First-principles data

Cl₃Pb (space group Fm3̄m, no. 225) / HSEsol / hole mass (harmonic mean over directions) 0.516 m_e
Au₂Y₃Zn₃ (space group Cmcm, no. 63), (010)-oriented surface, 10.3 Å thick film / DFT-HSE06 / density of states within about 0.2 eV of the Fermi level 0.589 states/eV per atom
Cr₂LaP₂ (space group I4/mmm, no. 139) / DFT-HSE06 / density of states within about 0.4 eV of the Fermi level 0.438 states/eV per atom / spin polarisation near the Fermi level -30.17 % / largest spin moment on one atom 2.796 μB
BiRhS₂ (space group R3̄m, no. 166) / DFT (LDA) / density of states within about 0.4 eV of the Fermi level 0.286 states/eV per atom
CaO₄Ru (space group I4₁/amd, no. 141), Ir_Ru defect, 1 in every 8 substituted / DFT-HSE06 (remark: doubtful: two programs disagree under PBEsol) / substitution energy 2.17 eV
AlGa₂In₂N₅ (space group Cm, no. 8), Nᵢ⁰ defect, 30-atom host supercell, chemical potentials taken from the elemental phases / DFT-HSE06 (remark: doubtful: it includes the strain energy of another functional's geometry) / defect formation energy 4.00 eV
S₃SnSr₂ (space group C2/c, no. 15) / DFT-HSE06 / calculated smallest direct gap 2.414 eV
SrInAlGe2 (space group P3m1), (11-20) surface, 4.4 Å film / PBEsol+D3 / ionization energy 4.08 eV
Cu₂Ge (space group P4/nmm, no. 129), Cu_Ge⁰ defect, 24 atoms/cell / DFT-HSE06 / density of states within about 0.4 eV of the Fermi level 0.275 states/eV per atom
AgCl₂CoCs₂I₄ (space group C2/m, no. 12) / rSCAN (remark: doubtful: it includes the strain energy of another functional's geometry) / energy of mixing from Cs2AgCoCl6 and Cs2AgCoI6 in the P-3m1 structure 1.743 meV/atom
AlBa₂In₇Ir₂ (space group P2/m, no. 10) / PET-OMat-S (machine-learned potential) / shear modulus (Hill average) 28.50 GPa / Young's modulus (Hill average) 71.63 GPa / highest zone-centre vibration of the computed cell 412.5 cm⁻¹ / energy of mixing from BaIrIn4 and BaIrAl4 in the Pmma structure -28.72 meV/atom / Poisson's ratio (Hill average) 0.257 / longitudinal speed of sound in a polycrystal 3.280 km/s
Ni₃Pt (space group Cmmm, no. 65) / DFT-PBEsol / density of states within about 0.4 eV of the Fermi level 1.500 states/eV per atom / spin polarisation near the Fermi level -52.31 % / largest spin moment on one atom 0.723 μB
CuNiIrS4 (space group Imma), Co substituting for Ni, 1 in 4 / DFT-HSE06 / density of states within about 0.4 eV of the Fermi level 0.318 states/eV per atom
GaPdSc (space group Pnma, no. 62), (001)-oriented surface, 3.7 Å thick film / SOGGA / work function 4.25 eV
Ag2SnTiS4 (space group Pmn21) / r²SCAN+D3(BJ) (remark: doubtful) / hole mass (harmonic mean over directions) 1.913 m_e
HgGaTeI (space group P3m1) / r²SCAN+D3(BJ) / elastic constant C44 8.01 GPa / Poisson's ratio (Hill average) 0.260